DFT results

compound	symmetry	method	direction-averaged hole mass m_h (harmonic mean) [m₀]
Ge3Hf3N8	P-6	DFT-LDA	1.236